Computed values

## tetragonal rutile tin dioxide, Mg_Sn center, charge 0, spin 1, about C2v symmetry, nucleus: Sn with 6 O at 2.05 to 2.08 Å, 4.82 Å from the atom with the most spin, mean of 4 alike
DD-PBE0 on HSE06 geometries results
net spin on the atom (in its Voronoi cell): 0.000 electrons

## bond-breaking step that turns adsorbed Ti(NH2)Cl2 into adsorbed Ti(NH)Cl2 plus hydrogen adatom on N/Ti-terminated TiN(100)
optB88-vdW//rev-vdW-DF2 results
remark: this method puts whole depositions too far uphill
reaction energy (each species adsorbed separately): 0.33 eV

## Si(100)-(2×1) with two H per dimer, one on each dimer atom, reaction Si-H* + SiHCl3 → Si-SiHCl2* + HCl, simulation cell cross-section 1.18 nm²
optB88-vdW//r²SCAN+rVV10 results
remark: not checked against measurements
reaction energy (from the separated reactants to the adsorbed products): 0.29 eV
reaction energy (from the separated reactants to the separated products): 0.46 eV
desorption energy of the gaseous product: 0.18 eV

## a-WO3 surface (4.1 OH nm⁻²) representing the native oxide of tungsten, reaction O-H* + HfCp(NMe2)3 → O-Hf(C5H5)(NMe2)2* + HNMe2 (HfCp(NMe2)3 = (cyclopentadienyl)tris(dimethylamido)hafnium), 1.46 nm² surface unit cell, gas-phase pressure of 10 Pa
transition-state theory on optB88-vdW//r²SCAN+rVV10 results
remark: r2SCAN+rVV10 missed its lab check on sticking probabilities; an upper limit; no saddle was found; one patch of a glass that a learned potential made
log10 of the net rate per site in s⁻¹, ignoring competing reactions (150 °C): 4.1
log10 of the net rate per site in s⁻¹, ignoring competing reactions (250 °C): 4.1
log10 of the net rate per site in s⁻¹, ignoring competing reactions (350 °C): 4.0
log10 of the net rate per site in s⁻¹, ignoring competing reactions (450 °C): 4.0